Calculated properties

DFT (PBEsol) gives VWCN (space group Pmn21) an enthalpy of formation of -0.71 eV/atom.